Simulation summary

The point defect Ta_In in Al1 As4 In3 in P-43m, #215 (alloy with ordered site occupancies) was studied in HSE06 hybrid DFT, where its ZPL position for electron capture by a center of charge +2 equals 0.72 eV, its relaxation energy E_rel (electron capture, initial charge +2) equals 0.10 eV, its mean phonon energy Eph for capture of an electron by the +2 charge state equals 30 meV, its lower bound on the HR factor for electron capture at charge +2 equals 3.4, its classical electron capture barrier for charge state +2 equals 0.96 eV and its emission maximum assuming radiative electron capture by a center of charge +2 equals 0.62 eV. I on Se's site in GeAsSe in Pnna was studied in r²SCAN+rVV10 with HSE06 band edges (remark: this method missed its lab check on levels), where its zero-phonon line (ZPL) for hole capture at q = -1 equals 1.48 eV, its relaxation energy E_rel (hole capture, initial charge -1) equals 0.29 eV, its ⟨ħω⟩ (h⁺ capture, initial q = -1) equals 16 meV, its lower limit of the Huang-Rhys parameter for hole capture at q = -1 equals 17.3, its classical barrier height Eb for nonradiative h⁺ capture at q = -1 equals 1.26 eV and its emission linewidth at room temperature for hole capture by the -1 charge state equals 0.29 eV. Within r²SCAN with HSE06 band edges, Cu on Zr's site in ZrO2 in P42/nmc (remark: this method missed its lab check on levels) is found to have a ZPL position for electron capture by a center of charge -1 of 3.70 eV, a relaxation energy E_rel (electron capture, initial charge -1) of 0.88 eV, a mean phonon energy Eph for capture of an electron by the -1 charge state of 54 meV, a lower bound on the HR factor for electron capture at charge -1 of 16.4, a classical electron capture barrier for charge state -1 of 2.25 eV and a full width at half maximum of the emission band at room temperature for electron capture at charge -1 of 0.58 eV. Within DD-RSH-CAM, the point defect Si_i in B-tantalum pentoxide (remark: a lower state may be missing; this method missed its lab check on levels) is found to have a zero-phonon line (ZPL) for hole capture at q = +3 of 4.56 eV, a relaxation energy E_rel (hole capture, initial charge +3) of 1.15 eV, a ⟨ħω⟩ (h⁺ capture, initial q = +3) of 82 meV, a lower limit of the Huang-Rhys parameter for hole capture at q = +3 of 13.9, a classical barrier height Eb for nonradiative h⁺ capture at q = +3 of 2.53 eV and an emission maximum assuming radiative hole capture by a center of charge +3 of 3.41 eV. The point defect K_Si in zinc-blende GeSi was studied in HSE06 hybrid DFT (remark: not converged with the cell's size), where its ZPL position for electron capture by a center of charge +1 equals 0.71 eV, its relaxation energy E_rel (electron capture, initial charge +1) equals 0.07 eV, its emission maximum assuming radiative electron capture by a center of charge +1 equals 0.64 eV and its full width at half maximum of the emission band at room temperature for electron capture at charge +1 equals 0.14 eV. The point defect W_Si in 3C-silicon carbide in F-43m, #216 was studied in DD-RSH-CAM, where its ZPL position for electron capture by a center of charge +2 equals 1.23 eV, its relaxation energy E_rel (electron capture, initial charge +2) equals 0.35 eV, its mean phonon energy Eph for capture of an electron by the +2 charge state equals 102 meV, its lower bound on the HR factor for electron capture at charge +2 equals 3.5, its classical electron capture barrier for charge state +2 equals 0.54 eV and its emission maximum assuming radiative electron capture by a center of charge +2 equals 0.88 eV. Within DD-RSH-CAM, the point defect B_i in Al7 N8 Sc1 in Cm, #8 (alloy with ordered site occupancies) (remark: a lower state may be missing; this method missed its lab check on levels) is found to have a zero-phonon line (ZPL) for hole capture at q = +2 of 3.06 eV, a relaxation energy E_rel (hole capture, initial charge +2) of 1.19 eV, a ⟨ħω⟩ (h⁺ capture, initial q = +2) of 93 meV, a lower limit of the Huang-Rhys parameter for hole capture at q = +2 of 12.8, a classical barrier height Eb for nonradiative h⁺ capture at q = +2 of 0.73 eV and an emission maximum assuming radiative hole capture by a center of charge +2 of 1.86 eV. Within DD-RSH-CAM, the point defect P_O in bromellite (beryllium oxide) (remark: this method missed its lab check on levels) is found to have a ZPL position for electron capture by a center of charge 0 of 5.93 eV, a relaxation energy E_rel (electron capture, initial charge 0) of 1.21 eV, a mean phonon energy Eph for capture of an electron by the 0 charge state of 113 meV, a lower bound on the HR factor for electron capture at charge 0 of 10.7, a classical electron capture barrier for charge state 0 of 4.62 eV and an emission maximum assuming radiative electron capture by a center of charge 0 of 4.72 eV.